1. La3SbSe2 (Immm): DFT-r2SCAN formation energy from the elements -2.0 eV per atom
2. inverse Heusler Fe2CoSi (F-43m), temperature: 300: DFT-r2SCAN τ$_{4ph}$⁻¹/τ$_{tot}$⁻¹ for heat-carrying modes (r2SCAN-BTE, T = 300 K) 7.0 %, phonon mean free path at 50% cumulative lattice thermal conductivity at 300 K (BTE, r2SCAN) 26.3 nm
3. Nb$_{2}$Ti$_{2}$C$_{3}$ (No. 12): DFT-r2SCAN formation energy from the elements -0.8 eV per atom
4. Al$_{2}$Fe$_{5}$B (No. 140), (101) slab: DFT-r2SCAN surface energy γ 1.8 J/m²